LaCo2Ag (P4/mmm); HSE12s; theoretical band gap Eg: 0.00 eV
AlBNP (Pmc21), +2% isotropic strain within the (001) plane; r2SCAN; theoretical band gap Eg: 0.92 eV
c-BP, -0.8% uniaxial deformation along [001]; TASK; theoretical band gap Eg: 1.31 eV [experiment: unstrained BP (zinc blende, F-43m): band gap = 2.0 eV]
Ra2SrCaBr8 (C2/m); SG4; theoretical band gap Eg: 3.95 eV
Te (Pm-3m), at 1.5 gigapascals; HSE06; theoretical band gap Eg: 0.00 eV [experiment: Te (P3121) at ambient pressure: band gap = 0.32 eV (298 K)]
PdNiF6 (R-3); LDA+U; theoretical band gap Eg: 1.56 eV
Lu3ScB8 (P6/mmm); HISS; theoretical band gap Eg: 0.00 eV
HfNb4 (C2/m); HSE06; theoretical band gap Eg: 0.00 eV
LiSrN (P42/mmc); HLE17; theoretical band gap Eg: 1.20 eV
Rb2SeCl4IBr (I4mm); LDA; theoretical band gap Eg: 1.58 eV
Nb3Mo5 (C2); HSE06; theoretical band gap Eg: 0.00 eV
GaSb2BAs4 (P3m1), fixed GaAl2BAs4 cell; PBEsol; theoretical band gap Eg: 0.00 eV
HfZr2GeO8 (P2/m), fixed HfTi2GeO8 cell; PBEsol; theoretical band gap Eg: 2.89 eV
Nb3VO10 (P1); HSE06; theoretical band gap Eg: 3.93 eV
CaRh2TlPb (I4mm), at 5 gigapascals; optB86b-vdW; theoretical band gap Eg: 0.00 eV
CuNbO3 (C2/m); DD-RSH-CAM; theoretical band gap Eg: 3.07 eV [experiment: band gap = 2.0 eV (approximate value)]